{"formula": "tetragonal ordered Cd0.5Hg0.25Zn0.25Te", "sg": "P-42m", "case": "Mn-for-Zn substitution, sublattice concentration 1/4", "xc": "r2SCAN", "unit cell dimension a [Å]": 6.460, "c-axis length [Å]": 6.466, "⟨dNN⟩ (dopant site, 4-fold coordination) [Å]": 2.741, "relative variation of the volume per atom [%]": 0.630}
{"formula": "tetragonal BaMg2LaCo", "sg": "P4/mmm", "case": "neutral vacant La site, 30 atoms per supercell, pure elements as reference", "xc": "WC", "remark": "doubtful: it includes the strain energy of another functional's geometry", "defect formation enthalpy ΔHf [eV]": 2.14}
{"formula": "B20 NiSi", "case": "(0 0 1) surface plane, film thickness 6.7 Å", "xc": "PBEsol", "specific surface energy [J m⁻²]": 1.13}
{"formula": "Fe2GaSi", "sg": "P4/mmm", "xc": "BEEF-vdW", "DOS within ~0.4 eV of EF [states/eV per atom]": 0.858, "largest local spin magnetic moment μ_spin [μ_B]": 0.001}
{"formula": "Ti5NbAl2C4", "sg": "P3m1", "case": "neutral Nb vacancy, 48-atom cell", "xc": "PBEsol", "DOS within ~0.4 eV of EF [states/eV per atom]": 0.367}
{"formula": "Y3Pd3Ag2", "sg": "P63/mcm", "xc": "PET-OMAD-S (machine-learned potential)", "bulk modulus B [GPa]": 75}
{"formula": "ZrGe2Si3N8", "sg": "Cc", "case": "neutral Si-on-Ge antisite (site 2 of 2), 28-atom cell", "xc": "GW (G0W0 from PBEsol)", "computed widest band gap in the vicinity of the Fermi level [eV]": 4.543, "computed electronic gap between occupied and empty levels [eV]": 4.543}
{"formula": "tetragonal SrLa4Pt4", "sg": "I4/m", "case": "(1 0 0) surface plane, film thickness 4.8 Å", "xc": "HSE06", "DOS within ~0.2 eV of EF [states/eV per atom]": 0.630}